rhombohedral B$_2$NP (space group R3m) by r²SCAN → hole mass (harmonic mean over directions) 0.290 m_e
HgCl$_2$, 2D sheet by PBE → hole mass (harmonic mean over directions) 1.484 m_e
rhombohedral Y$_2$In$_3$N$_5$ (space group R-3m) by LDA (remark: doubtful) → hole mass (harmonic mean over directions) 0.698 m_e
monoclinic SnGeO$_3$ (space group C2/m), +1.5% equibiaxial strain in (001) by r2SCAN+rVV10 → hole mass (harmonic mean over directions) 0.468 m_e, energy relative to the unstrained cell 3.088 meV/atom, mean in-plane stress, positive in tension 2.744 GPa
orthorhombic WMoSTe$_3$ (space group Pmc2$_1$), +2% equibiaxial strain in (001) by rev-vdW-DF2 → hole mass (harmonic mean over directions) 1.442 m_e, energy relative to the unstrained cell 9.468 meV/atom, mean in-plane stress, positive in tension 3.172 GPa
triclinic SnGeS$_3$Se (space group P1), +3% biaxial strain parallel to (001), zero out-of-plane strain by r²SCAN (remark: doubtful) → hole mass (harmonic mean over directions) 1.283 m_e
Al$_2$SeS, 2D sheet by PBE → hole mass (harmonic mean over directions) 2.427 m_e
rhombohedral Al$_5$P$_3$As$_2$ (space group R3m) by r2SCAN+D4 → hole mass (harmonic mean over directions) 0.332 m_e
CsRbSCl6 (space group P42/mmc) by PBEsol (remark: doubtful) → hole mass (harmonic mean over directions) 2.238 m_e
AlGa₂InS₆ (space group R3, No. 146), +5.4% shear deformation between [0001] and [11̄00] by PBEsol → hole mass (harmonic mean over directions) 0.730 m_e, energy relative to the unstrained cell 3.912 meV/atom, shear stress 1.214 GPa
orthorhombic WMo$_3$Te$_8$ (space group Pmm2), -0.8% equibiaxial strain in (010) by rev-vdW-DF2 (remark: doubtful) → hole mass (harmonic mean over directions) 0.660 m_e
tetragonal Ba$_3$Ge$_2$ (space group P4$_3$2$_1$2) by PBE+D3(BJ) (remark: doubtful) → hole mass (harmonic mean over directions) 0.904 m_e
monoclinic GaAl$_5$N$_3$P$_3$ (space group Cm), +1% equibiaxial strain in (001) by PBEsol (remark: doubtful) → hole mass (harmonic mean over directions) 0.423 m_e
trigonal InGaAlP$_3$ (space group P3m1) by LDA → hole mass (harmonic mean over directions) 0.236 m_e
orthorhombic BaPbHf$_2$O$_6$ (space group Amm2) by PBE (remark: doubtful) → hole mass (harmonic mean over directions) 1.619 m_e
F₂LuSe₂Y (space group R-3m, No. 166), biaxial ε∥ = -1.6%, (0001) plane by PBEsol → hole mass (harmonic mean over directions) 0.394 m_e, energy relative to the unstrained cell 5.512 meV/atom, mean in-plane stress, positive in tension -2.781 GPa
Ag3Cl2Br (space group P-6m2) by PBEsol (remark: doubtful) → hole mass (harmonic mean over directions) 1.007 m_e
monoclinic HfO$_2$ (space group P2$_1$/c) by r²SCAN → hole mass (harmonic mean over directions) 2.485 m_e
tetragonal HfZrGe$_2$O$_8$ (space group I-4), in the HfZrSi$_2$O$_8$ lattice by PBEsol+U (remark: doubtful) → hole mass (harmonic mean over directions) 1.387 m_e
trigonal LaYO$_3$ (space group P3m1) by optB88-vdW → hole mass (harmonic mean over directions) 1.108 m_e
ordered In₀.₅Ga₀.₅AlO₃ (space group R3, rhombohedral), biaxial ε∥ = -1.2%, (0001) plane by PBE (remark: doubtful) → hole mass (harmonic mean over directions) 1.661 m_e
AlTaO4 (space group C2/m), -2.25% uniaxial strain along [010], other dimensions held by PBEsol → hole mass (harmonic mean over directions) 2.546 m_e, energy relative to the unstrained cell 7.488 meV/atom, uniaxial stress, positive in tension -8.753 GPa
orthorhombic SnSi$_7$ (space group Amm2) by PBE (remark: doubtful: the gap is so narrow that the bands may be inverted) → hole mass (harmonic mean over directions) 0.188 m_e
PbSnO2 (space group P4mm) by PBE+D3(BJ) → hole mass (harmonic mean over directions) 1.996 m_e